formula  case  functional  remark  electronic energy of the exit-channel complex relative to the separated-reactant asymptote [kJ/mol]
rupture of the silicon-silicon bond in SiH(OSiH3)2-SiH3 (a molecular model of native oxide on Si) on attack by the OH⁻ ion in water  microsolvated by 3 extra waters, 1 mol/L etchant, associative route  ωB97M-V/SMD//B3LYP-D4  this method missed its lab check  -196.6